First-principles data

rev-vdW-DF2 run on an adlayer of CH3 on Rh(100), 1.16 nm² cell (remark: the surface itself rearranges; at best metastable in rev-vdW-DF2; a forced packing, past saturation) finished: average E_ads at 13.8 adsorbates/nm², negative for exothermic adsorption = -1.09 eV